First-principles data

We ran r2SCAN+rVV10 with HSE06 band edges on SrNb₂O₆(101) [P2₁/c] on top of MgF₂(101) [P4₂/mnm] and found that its valence band discontinuity ΔE_v (positive if higher in SrNb₂O₆) is 1.93 eV and its conduction band discontinuity ΔE_c (positive if higher in SrNb₂O₆) is -3.19 eV. When InAlP₂(001) contacted by FeB₄ is calculated with r2SCAN, the interfacial energy is 1.77 J/m2. When O-terminated diamond(001) contacted by MoN is calculated with r2SCAN with HSE06 band edges (remark: this method failed its lab check), the Schottky barrier Φ_n is 3.20 eV and the Schottky barrier Φ_p is 2.09 eV. When 3C-SiC(110) contacted by NbB₂ is calculated with r2SCAN with HSE06 band edges (remark: this method failed its lab check), the Schottky barrier Φ_n is 0.80 eV and the Schottky barrier Φ_p is 1.42 eV. We ran r2SCAN on YNi3 on 6H-SiC(0001) and found that its interfacial energy is 1.09 J/m2. We ran r2SCAN+rVV10 with HSE06 band edges on TiAl(110) [P4/mmm] on a Sr₃Sn₂O₇(100) [Cmcm] substrate (remark: this method failed a lab check: a barrier's change between two metals on one substrate) and found that its Schottky barrier Φ_n is -0.20 eV and its Schottky barrier Φ_p is 4.33 eV. We ran r2SCAN on HfRh3 on Si(110) and found that its interfacial energy is -0.90 J/m2. When Zn(0001) [P6₃/mmc] on top of ZrSe₂(0001) [P3̄m1] is calculated with r2SCAN+rVV10, the shortest nearest-neighbor distance across the interface is 2.65 Å and the interfacial dipole energy is -0.99 eV. When Pm-3m LaMg(111) on P63/mmc MgMoN2(0001) is calculated with r2SCAN+rVV10, the shortest nearest-neighbor distance across the interface is 2.08 Å and the interfacial dipole energy is 0.31 eV. We ran r2SCAN+rVV10 on Cmmm Nb5B6(010) on P4/mbm Hf3Ge2(100) and found that its ideal work of separation (W_sep) is 4.31 J/m2, its shortest nearest-neighbor distance across the interface is 2.55 Å and its CPD is 0.65 eV. We ran r2SCAN+rVV10 with HSE06 band edges on MoO₂(100) [P4₂/mnm] on an InGaZnO₄(112̄0) [R3m] substrate (remark: this method failed a lab check: a barrier's change between two metals on one substrate) and found that its Schottky barrier Φ_n is 0.17 eV and its Schottky barrier Φ_p is 2.82 eV. When AlN(0001̄) contacted by FeCo₂Al is calculated with r2SCAN, the interfacial energy is 3.07 J/m2.